First-principles data

crystal  system  theory  remark  vertical charge transition level above the VBM of amorphous In3GaZn2O8 (charge 0 → +1) [eV]  Franck-Condon shift in the final state of the 0 → +1 charge transition [eV]  offset ΔQ of the potential energy minima in the configuration coordinate diagram, +1/0 [amu^½ Å]
oxygen vacancy near the a-Al2O3/a-In3GaZn2O8 interface  5.2 Å into the amorphous Al2O3 from interface 1, at a site bonded to 4 Al  HSE06  one site in one model; one charge is only metastable; this method missed its lab check; includes rebonding  1.51  1.65  4.0